GeTiO4 [P312]
functional: DFT-r2SCAN
remark: doubtful
m$_h$* (harmonic average over directions): 2.542 m₀

iron monoantimonide (FeSb) [P6$_3$/mmc, #194]
functional: DFT-PBE
mean atomic volume: 17 Å^3/atom

In$_4$Ga$_2$P$_3$Sb$_2$As [Cm, #8]
functional: PBE+rVV10L
remark: doubtful: it includes the strain energy of another functional's geometry
enthalpy of formation: -0.1 eV/atom

Ca2CdGe [Fmmm]
functional: AM05
electronic DOS in a window of about ±0.4 eV centered on the Fermi energy: 0.401 states/eV per atom

NbVN$_2$ [P3m1, #156], (11-20) surface, 7.7 Å film
functional: WC
WF: 3.7 eV

InBTeF$_4$ [F-43m, #216], Sb-on-Te substitution (SbTe), 1 in 4
functional: revPBE
remark: doubtful: it includes the strain energy of another functional's geometry
energy of substitution: 0.6 eV

ordered Mg$_{0.4}$Hg$_{0.2}$Zn$_{0.4}$Te [R3m, #160]
functional: DFT-PBE
unit-cell parameter a: 4.529 angstrom
c-axis length: 55.62 angstrom
ρ: 5.133 g/cm3
average distance from each atom to its closest neighbor: 2.749 angstrom
minimum nearest-neighbour distance: 2.680 angstrom

vanadium(IV) sulfide (VS$_2$), sheet
functional: DFT-PBEsol
net magnetic moment μ: 0.2 Bohr magnetons per atom

scandium orthotantalate (ScTaO$_4$) [I-4m2, #119], (100) surface, 7.8 Å film
functional: DFT-r2SCAN
calculated direct gap E$_g$,dir: 4.257 eV

BiSbTe$_3$ [R3m, #160], sheet, 1 layer
functional: PBE+rVV10L
energy of cleavage: 0.3 J/m2

ordered Si$_{0.5}$Sn$_{0.5}$ [P3m1, #156], neutral native Sn interstitial ($\mathrm{Sn_{i}}$), 36-atom cell, Si-rich
functional: DFT (LDA)
remark: doubtful: it includes the strain energy of another functional's geometry
energy of formation: 1.5 eV

ordered Mg$_{0.5}$Zn$_{0.5}$O [P3m1, #156], neutral native O interstitial ($\mathrm{O_{i}}$), 36-atom cell, from the pure elements
functional: MACE-MPA-0 (machine-learned potential)
energy of formation: 1.3 eV

RuCuAl$_4$ [P4/mmm, #123], neutral Ru monovacancy (VRu), 24-atom cell
functional: DFT-PBEsol
electronic DOS in a window of about ±0.4 eV centered on the Fermi energy: 0.410 states/eV per atom

MnP-type nickel monosilicide [Pnma, #62], (001) surface, 5.5 Å film
functional: DFT-PBEsol
WF: 4.3 eV
measured: NiSi (Pnma): work function 4.82 eV

gold (Au) [Fm-3m, #225], (111) surface, 11.8 Å film
functional: DFT-PBEsol
WF: 5.3 eV
measured: work function 5.31 eV (fcc, (111) face)

CoCrS2Br2, neutral Br-on-S antisite (site 2 of 2) in a sheet, 36-atom cell
functional: DFT-PBEsol
remark: doubtful
WF: 5.4 eV

PbCl2-type calcium difluoride, (001) surface, 3.5 Å film
functional: DFT-PBE
remark: doubtful: it includes the strain energy of another functional's geometry
surface energy γ: 0.2 J/m2
measured: CaF2 (Fm-3m): surface energy 0.45 J/m² (298 K)

lithium iron arsenide (LiFeAs) [P4/nmm, #129], (100) surface, 7.5 Å film
functional: r2SCAN+rVV10
remark: doubtful
electronic DOS in a window of about ±0.2 eV centered on the Fermi energy: 0.917 states/eV per atom

AlB3P4 [P-43m]
functional: DFT-PBE
birefringence (n$_e$ − n$_o$): 0.000

CaBe$_2$As$_2$ [P-3m1, #164], (11-20) surface, 11.4 Å film
functional: optB86b-vdW
remark: doubtful: it includes the strain energy of another functional's geometry
surface energy γ: 0.9 J/m2

AlN [F-43m], Se substituting for N, 1 in 27
functional: DFT-PBEsol
unit-cell parameter a: 4.420 angstrom
average nearest-neighbor distance at the 4-coordinate dopant site: 2.272 angstrom
ΔV/V (per-atom volumes): 2.930 %

ordered LuSe$_{0.5}$S$_{0.5}$ [P4/mmm, #123]
functional: PET-OMAD-S (machine-learned potential)
ΔH$_{mix}$ relative to LuS (Fm-3m) and LuSe (Fm-3m): 22.64 meV/atom

PtNiGeSi [P2$_1$/m, #11], (010) surface, 5.3 Å film
functional: MACE-MPA-0 (machine-learned potential)
remark: doubtful: the cell's symmetry or starting geometry may have kept it from a lower structure
surface energy γ: 1.3 J/m2

zinc-blende aluminium arsenide, (110) surface, 10.1 Å film
functional: HSE06@PBE
EA: 4.3 eV
measured: AlAs (F-43m): electron affinity 3.5 eV (300 K)